Computed values

PBE0-D3(BJ)//ωB97X-D3(BJ) predicts that the gas-phase dissociative ionization e⁻ + ZnCl(dmae) → Zn(dmae)⁺ + Cl + 2 e⁻ (dmae: 2-dimethylaminoethoxo) (remark: not checked against measurements) has a reaction threshold energy from thermochemistry at 0 K of 11.25 eV. r²SCAN-D4//ωB97X-D3(BJ) predicts that the gas-phase dissociative ionization e⁻ + Al(iPr)Cl → Al(iPr)⁺ + Cl + 2 e⁻ (remark: not checked against measurements) has a reaction threshold energy from thermochemistry at 0 K of 11.01 eV. B2GP-PLYP-D3(BJ)//ωB97X-D3(BJ) gives the gas-phase ion-pair formation e⁻ + AsH2(OtBu) → AsH(OtBu)⁺ + H⁻ + e⁻ (remark: not checked against measurements) a reaction threshold energy from thermochemistry at 0 K of 9.75 eV. ωB97M-V//ωB97X-D3(BJ) predicts that the gas-phase dissociative ionization e⁻ + ZrCp(OH)2 → ZrCp(OH) + OH⁺ + 2 e⁻ (remark: not checked against measurements) has a reaction threshold energy from thermochemistry at 0 K of 18.48 eV. B2GP-PLYP-D3(BJ)//ωB97X-D3(BJ) gives the gas-phase dissociative electron attachment e⁻ + ZnEt(SMe) → Zn(SMe) + C2H5⁻ (remark: not checked against measurements) a reaction threshold energy from thermochemistry at 0 K of 3.11 eV. PBE0-D3(BJ)//ωB97X-D3(BJ) gives the gas-phase dissociative electron attachment e⁻ + CFClI → CFI + Cl⁻ (remark: not checked against measurements) a reaction threshold energy from thermochemistry at 0 K of -0.56 eV. PBE0-D3(BJ)//ωB97X-D3(BJ) gives the gas-phase dissociative electron attachment e⁻ + SiMe3Cl → SiMe2Cl + CH3⁻ (remark: not checked against measurements) a reaction threshold energy from thermochemistry at 0 K of 3.88 eV. r²SCAN-D4//ωB97X-D3(BJ) predicts that the gas-phase dissociative electron attachment e⁻ + Ge(OEt) → Ge + OEt⁻ (remark: not checked against measurements; an atom's spin-orbit lowering may be too small) has a reaction threshold energy from thermochemistry at 0 K of 2.09 eV. ωB97M-V//ωB97X-D3(BJ) predicts that the gas-phase dissociative electron attachment e⁻ + MoF5(SMe) → MoF4(SMe)⁻ + F (remark: not checked against measurements) has a reaction threshold energy from thermochemistry at 0 K of 0.05 eV. r²SCAN-D4//ωB97X-D3(BJ) predicts that the gas-phase dissociative electron attachment e⁻ + Zr(SiMe3)Cl3 → ZrCl3 + SiMe3⁻ (remark: not checked against measurements) has a reaction threshold energy from thermochemistry at 0 K of 1.58 eV. PBE0-D3(BJ)//ωB97X-D3(BJ) predicts that the gas-phase dissociative electron attachment e⁻ + 1-C4H8 → CH2CHCH2CH2⁻ + H (parent molecule: 1-butene) (remark: not checked against measurements) has a reaction threshold energy from thermochemistry at 0 K of 4.15 eV. PBE0-D3(BJ)//ωB97X-D3(BJ) gives the gas-phase dissociative electron attachment e⁻ + Ir(acac) → Ir + acac⁻ (acac: acetylacetonato) (remark: not checked against measurements; includes a large, rough spin-orbit shift) a reaction threshold energy from thermochemistry at 0 K of 0.46 eV. B2GP-PLYP-D3(BJ)//ωB97X-D3(BJ) predicts that the gas-phase dissociative ionization e⁻ + MoO2HCl → MoO2Cl⁺ + H + 2 e⁻ (remark: not checked against measurements) has a reaction threshold energy from thermochemistry at 0 K of 12.05 eV. r²SCAN-D4//ωB97X-D3(BJ) predicts that the gas-phase ion-pair formation e⁻ + AuMe2 → AuMe⁺ + CH3⁻ + e⁻ (remark: not checked against measurements) has a reaction threshold energy from thermochemistry at 0 K of 10.75 eV. PBE0-D3(BJ)//ωB97X-D3(BJ) gives the Cl-loss channel forming WF$_{2}$Cl$_{3}$⁻ in DEA to gaseous WF$_{2}$Cl$_{4}$ (remark: not checked against measurements) a reaction threshold energy from thermochemistry at 0 K of -0.51 eV. B2GP-PLYP-D3(BJ)//ωB97X-D3(BJ) gives the F-loss channel forming RhO⁻ in DEA to gaseous RhOF (remark: not checked against measurements) a reaction threshold energy from thermochemistry at 0 K of 2.53 eV. B2GP-PLYP-D3(BJ)//ωB97X-D3(BJ) predicts that dissociative ionization of gas-phase CF$_{3}$SH by electron impact to give CF$_{2}$SH⁺ + F + 2e⁻ (parent molecule: trifluoromethanethiol) (remark: not checked against measurements) has a reaction threshold energy from thermochemistry at 0 K of 12.65 eV. CCSD(T)//ωB97X-D3(BJ) predicts that the gas-phase dissociative electron attachment e⁻ + InHMeCl → InHMe + Cl⁻ (remark: not checked against measurements) has a reaction threshold energy from thermochemistry at 0 K of 0.74 eV. B2GP-PLYP-D3(BJ)//ωB97X-D3(BJ) gives the gas-phase dissociative ionization e⁻ + NEtMe → MeN=CH2 + CH3⁺ + 2 e⁻ (parent molecule: ethylmethylaminyl radical) (remark: not checked against measurements) a reaction threshold energy from thermochemistry at 0 K of 10.72 eV. PBE0-D3(BJ)//ωB97X-D3(BJ) predicts that the reaction MoO$_{2}$Cl(OH)(g) + e⁻ → MoO$_{2}$Cl(g) + OH⁻(g) (remark: not checked against measurements) has a reaction threshold energy from thermochemistry at 0 K of 2.94 eV. PBE0-D3(BJ)//ωB97X-D3(BJ) predicts that dissociative ionization of gas-phase BFCl by electron impact to give BF⁺ + Cl + 2e⁻ (remark: not checked against measurements) has a reaction threshold energy from thermochemistry at 0 K of 14.00 eV. PBE0-D3(BJ)//ωB97X-D3(BJ) gives the dissociative attachment process e + InH(NH$_{2}$)$_{2}$ → H⁻ + In(NH$_{2}$)$_{2}$ in the gas phase (remark: not checked against measurements) a reaction threshold energy from thermochemistry at 0 K of 2.30 eV. ωB97M-V//ωB97X-D3(BJ) predicts that ion-pair dissociation of gaseous IrCl into Ir⁺ and Cl⁻ by electron impact (remark: not checked against measurements; a ground state's spin is unsure) has a reaction threshold energy from thermochemistry at 0 K of 8.88 eV. r²SCAN-D4//ωB97X-D3(BJ) gives the gas-phase dissociative ionization e⁻ + n-C3F7 → C2F4 + CF3⁺ + 2 e⁻ (parent molecule: heptafluoropropyl radical) (remark: not checked against measurements) a reaction threshold energy from thermochemistry at 0 K of 10.91 eV.